Calculated properties

LAK on r2SCAN geometries run on cubic SrTiO3 (Pm-3m) containing 1.0×10²¹ cm⁻³ substitutional F on O sites (2.08% site fraction), periodic array of neutral dopants, at the undoped r2SCAN lattice, no spin-orbit coupling (remark: the same calculation in HSE06 missed its lab check; forms that distort the whole host were lower) finished: calculated band gap change of the undoped host at the same electron concentration in a jellium background = 0.090 eV, Drude effective mass of the pure host with as many conduction electrons on a homogeneous positive background = 0.772 m₀, bare plasma frequency ωp of the dopant-free host with equally many electrons in jellium = 1.37 eV
r2SCAN+rVV10//rev-vdW-DF2 run on TiCl4 adsorbed on Si-terminated C54-TiSi2(111) precovered with 17.6 H per nm², 1.36 nm² cell (remark: the same calculation in rev-vdW-DF2 missed its lab check on clean surfaces; the surface itself rearranges; the layer has a lower arrangement that the search missed; the search may have missed a lower arrangement of the layer; may include a further rebuilding of the surface; it binds differently on the clean surface) finished: shift in adsorption energy vs. the clean surface (positive if weaker) = 0.31 eV
G0W0@ωB97X-D3(BJ)//ωB97X-D3(BJ) run on gaseous BH3(AsH3), name: (arsine)trihydridoboron finished: binding energy of occupied level 1, counted from the highest, with levels of like energy grouped = 11.3 eV, binding energy of occupied level 2, counted from the highest, with levels of like energy grouped = 11.4 eV, binding energy of occupied level 3, counted from the highest, with levels of like energy grouped = 14.6 eV, binding energy of occupied level 4, counted from the highest, with levels of like energy grouped = 17.0 eV
DFT (PBEsol) run on Ru(0001) covered by a quarter monolayer of hcp-hollow O in a (2×2) structure, band of the skeletal bend at CH bonded to two C and Pt (mixed with the skeletal bend at C bonded to three C and Pt; the lower in wavenumber of 2 such; one mode per cell) at the reacting site after the step Pt(MeCp)Me3 → Pt(MeCp)Me2* + Me*, 1.0 nm² cell (remark: not checked against measurements; the product may have lower forms) finished: IR intensity per cell with the field normal to the surface = 2.6 km/mol
DFT (r2SCAN) run on Hf on Si's site near the interface of monoclinic HfO2(001) on amorphous SiO2, 1.6 Å into the amorphous SiO2 from interface 2, at a site bonded to 4 O (remark: one site in one model; one charge is only metastable; includes a wider rearrangement of the stack; the same calculation in HSE06 missed its lab check) finished: thermodynamic transition level ε(0/-1) referenced to the valence band maximum of monoclinic HfO2 = 4.79 eV
HSE06 on r2SCAN geometries run on a-InGaZnO (In:Ga:Zn = 10:1:1), O atom (bonded to 3 In and 1 Zn; to 3 In without the defect; 2.49 Å from the defect) at an O vacancy with one H 2.7 Å away (charge -1; as H on metal; the missing O was bonded to 3 In; the metals nearest to the vacant site are Ga at 1.6 Å, In at 2.1 Å, In at 2.1 Å, In at 2.2 Å and In at 3.9 Å) (remark: such values missed their lab check; a learned potential made the glass; it may ionize in a larger cell; metals trap two of the electrons, and in HSE06 such forms are almost never as stable as charge +1; the sign means little, as η is near 1) finished: NQCC C_Q for ¹⁷O = 2.24 MHz
rev-vdW-DF2//r2SCAN+rVV10 run on clean (111) face of Y2O3 in the bixbyite structure, etch step *Y + *OH + HBr(g) → *Y-Br + H2O(g) (HBr turning OH into H2O; once the site has reacted with 1 HBr), 1.94 nm² cell (remark: not checked against measurements) finished: binding energy of the reactant to the surface (negative if bound) = -0.31 eV, energy of the separated products relative to the separated reactants = -0.32 eV, reaction energy from separated reactants to adsorbed products = -0.87 eV, E_des of the gaseous product = 0.55 eV
r2SCAN+rVV10 run on Ir(111) (clean), band of the symmetric C-H stretch of CH2 bonded to C and Zn (one mode per cell) at the reacting site after the step ZnEt2 → ZnEt* + Et*, 1.0 nm² cell (remark: not checked against measurements; noisy force constants; the product may have lower forms) finished: IR intensity per cell with the field normal to the surface = 1.3 km/mol
hybrid DFT (HSE06) run on C (Fd-3m, cubic), silicon–sulfur complex (Si(C)–S(C)), charge -1, spin 1/2, about Cs symmetry, nucleus: Si with 3 C at 1.72 to 1.73 Å and 1 S at 1.93 Å, part of the defect, 2.73 Å from the atom with the most spin (remark: the isotropic part lacks core polarization) finished: isotropic HFCC of ²⁹Si = -31.9 MHz, ²⁹Si anisotropic HFCC A_aniso (A∥ = A_iso + 2A_aniso) = -1.25 MHz
harmonic transition-state theory on rev-vdW-DF2 run on HCOOH* → COOH* + H* on Mo(110) precovered with 3.6 PF3/nm², 1.12 nm² cell (remark: this method missed its lab check on clean surfaces' barriers; any barrier to entering the layer is left out) finished: log10 of the reactive sticking probability at 300 °C, assuming no blocking by the layer = 0.0
RPBE run on gallium dangling bond back-bonded to three nitrogen atoms near the interface of SiO2 on polar Al0.25Ga0.75N faces, 0.6 Å into the Al0.25Ga0.75N from interface 1, the metal face, (0001), of Al0.25Ga0.75N against SiO2, total charge 0, reaction: among the atoms of Ga• + H2O, a step that breaks Ga-O and O-H and forms Al-O, Ga-H, Ga-O and Ga-O (remark: one path at one site in one model; may include a change elsewhere in the stack; the reactants have a lower arrangement; not checked against measurements) finished: initial-state energy, EIS, with the lone neutral dangling bond and H2O in the gas phase as the energy zero = -0.51 eV
r2SCAN ΔSCF on HSE06 geometries run on Al2O3 on (0001) Al0.25Ga0.75N, Al atom (bonded to 5 O at 1.77 to 2.25 Å; 3.3 Å from the defect's centre; 1.9 Å into the amorphous Al2O3 from the interface at the Ga face (0001) of Al0.25Ga0.75N) at interstitial H (charge +1; 0.7 Å into the amorphous Al2O3 from the interface at the Ga face (0001) of Al0.25Ga0.75N) in a stack (remark: atoms' shifts narrowly missed their lab check; one small model of the interface; the glass has partly ordered; a bond of the stack has broken; the frozen core made Al's shifts 12% off in test molecules) finished: Al 2p chemical shift relative to the same atom in the absence of the defect = 0.28 eV
LDA + Landauer transport run on Mn substituting for Sc at the Σ3 (112)[1-10] symmetric tilt grain boundary in L12 Al3Sc, 0.61 solute atoms per nm² (remark: the same calculation in r2SCAN missed its lab check on pure metals' clean boundaries; what a magnetic solute adds depends strongly on the functional; may not be converged) finished: solute-induced increase in specific grain boundary resistance = 0.12 fΩ m², specific resistance (resistance × area) = 1.86 fΩ m², mean electron reflection probability = 51.1 %, G/A (Landauer) = 0.2751 ×10¹⁵ S/m²
DFT (PBEsol) run on diffusion of Mg along the Cu(111)–TaN(0001) coincidence boundary, with Ta-terminated WC-type TaN, matched at 4:3 surface cells, rotated by 30°, TaN strained by -0.6% and -0.6% (remark: the same calculation in r2SCAN missed its lab check; an idealized interface) finished: migration energy of the Mg–vacancy pair on Cu sites along [-101] = 0.96 eV, migration energy of the Mg–vacancy pair on Cu sites along [1-21] = 0.96 eV
LAK on r2SCAN geometries run on a-InGaZnO (In:Ga:Zn = 3:1:1), Ga atom (bonded to 4 O; 3.51 Å from the defect) at an O vacancy (charge +2; the missing O was bonded to 2 In and 1 Ga; nearest metals Ga at 1.8 Å, In at 2.0 Å, In at 2.5 Å, In at 3.4 Å and Zn at 3.5 Å) (remark: such values missed their lab check; a learned potential made the glass; includes a lasting rearrangement of the glass) finished: gallium-71 quadrupolar coupling C_Q = -16.5 MHz
HSE06 on r2SCAN+rVV10 geometries run on polar orthorhombic (Pca21) Hf0.5Zr0.5O2 with Er on 6.25% of the cation sites and compensating vacancies on 1.56% of the O sites, (001) film at -2% biaxial strain, one quasi-random Hf15Zr15Er2O63 cell, uniform polarization reversal with oxygen crossing the cation planes, through Pbcm (remark: not checked against measurements) finished: ferroelectric switching energy barrier = 157.4 meV per formula unit